| formula | symmetry | case | method | remark | result |
|---|---|---|---|---|---|
| KTaO3 | Pm-3m | (100) surface, cubic perovskite structure, 16.0 Å slab, relaxed in the 1×1 cell, cut between atomic planes 2.00 Å apart, with K and O outermost on one side and Ta and O on the other, on the side cut with K and O outermost, for the outermost K atom | r²SCAN | may depend on the slab's thickness | outward displacement from the bulk site 0.16 Å; lateral displacement from the bulk site 0.00 Å; Bader charge 0.86 e; shortest K-O distance 2.827 Å |
| niobium arsenide | #109 | (001) face, NbAs structure type, 17.6 Å relaxed slab, surface cell 1×1, cleavage spacing 1.97 Å, Nb/As terminated faces, at the As-terminated surface the Nb atom lying 0.99 Å below the outermost atom | r²SCAN | r2SCAN probably overstates the clean faces' magnetism; the clean faces are a reconstruction, which may need heat to form | outward displacement from the bulk site 0.02 Å; lateral displacement from the bulk site 0.00 Å; Bader charge 1.23 e; shortest Nb-As distance 2.624 Å |
| HfO2 | P42/nmc | (100) surface, tetragonal structure, 17.9 Å slab, relaxed in the 1×1 cell, cut between atomic planes 1.79 Å apart, with Hf and O outermost on both sides, for the O atom 0.07 Å below the outermost atom | r²SCAN | may depend on the slab's thickness | outward displacement from the bulk site 0.13 Å; lateral displacement from the bulk site 1.12 Å; Bader charge -1.32 e; shortest O-Hf distance 2.026 Å |
| osmium | #194 | (10-10) face, Os atom 2.24 Å beneath the top atom of a relaxed 1×1 slab, 16.6 Å thick, cleaved across a 1.58 Å interlayer gap | r²SCAN | r2SCAN probably overstates the clean faces' magnetism | outward displacement from the bulk site 0.01 Å; lateral displacement from the bulk site 0.00 Å; Bader charge 0.08 e; shortest Os-Os distance 2.623 Å; atomic magnetic moment 0.04 μB |
| barium stannate | #221 | (100) face, cubic perovskite structure, 16.5 Å slab, relaxed in the 1×1 cell, cut between atomic planes 2.07 Å apart, with Ba and O outermost on one side and Sn and O on the other, on the side cut with Sn and O outermost, for the Ba atom 1.99 Å below the outermost atom | r²SCAN | may depend on the slab's thickness | outward displacement from the bulk site 0.04 Å; lateral displacement from the bulk site 0.00 Å; Bader charge 1.58 e; shortest Ba-O distance 2.868 Å |
| CuBe | #221 | (110) face, Be atom 0.01 Å beneath the outermost atom of a relaxed 1×1 slab, Cu–Be-terminated on both sides, thickness 17.0 Å, interlayer spacing 1.89 Å at the cleavage plane | r²SCAN | - | outward displacement from the bulk site -0.05 Å; lateral displacement from the bulk site 0.00 Å; Bader charge 1.32 e; shortest Be-Cu distance 2.3 Å |
| Y | P63/mmc | (10-10) surface, 16.0 Å slab, relaxed in the 1×1 cell, cut between atomic planes 2.13 Å apart, for the Y atom 1.09 Å below the outermost atom | r²SCAN | a lower, probably false magnetic state was set aside | outward displacement from the bulk site -0.13 Å; lateral displacement from the bulk site 0.00 Å; shortest Y-Y distance 3.451 Å |
| tantalum nitride | #189 | (10-10) face, ε-phase structure, 18.0 Å slab, relaxed in the 1×1 cell, cut between atomic planes 1.50 Å apart, with Ta and N outermost on one side and Ta on the other, on the side cut with Ta and N outermost, for the outermost Ta atom | r²SCAN | r2SCAN probably overstates the clean faces' magnetism; may depend on the slab's thickness | outward displacement from the bulk site 0.00 Å; lateral displacement from the bulk site 0.11 Å; Bader charge 1.09 e; shortest Ta-N distance 1.913 Å; atomic magnetic moment 0.28 μB |
| Ga2O3 | C2/m | (111) surface, β-gallia-type structure, axes b < c < a, β = 104°, 17.9 Å slab, relaxed in the 1×1 cell, cut between atomic planes 1.16 Å apart, with O outermost on both sides, on one of the slab's two faces, for the Ga atom 0.72 Å below the outermost atom | r²SCAN | a lower structure may be missing | outward displacement from the bulk site -0.21 Å; lateral displacement from the bulk site 0.23 Å; Bader charge 1.84 e; shortest Ga-O distance 1.78 Å |